* Si (Fd-3m), ordered Mg-for-Si substitution (1 per 16 Si sites), Si15Mg (F-43m), uncharged cell, pure shear stress on (111) along [11-2], other stresses zero: RPBE (remark: not checked against measurements; the functionals may not fail in the same way; earlier instabilities weren't tested) ideal shear strength (ISS) taken as the first peak in true stress 5.06 GPa, engineering shear strain γm corresponding to the stress maximum 26.2 %, ideal shear strength change (τ_alloy − τ_host)/τ_host -35.2 %
* AlN (P63mc), ordered In-for-Al substitution (1 per 8 Al sites), wurtzite, charge-neutral Al7InN8 supercell, space group P3m1, (10-10)[-12-10] shear, other stress components relaxed: RPBE (remark: not checked against measurements; earlier instabilities weren't tested) ideal shear strength (ISS) taken as the first peak in true stress 16.4 GPa, engineering shear strain γm corresponding to the stress maximum 22.8 %, ideal shear strength change (τ_alloy − τ_host)/τ_host -8.9 %
* SiC (F-43m), under (111)[1-10] shear, all other stress components relaxed: HSE06 on r²SCAN geometries (remark: the same calculation in r2SCAN missed its lab check) theoretical shear strength estimated at the r2SCAN peak-stress strain 35.0 GPa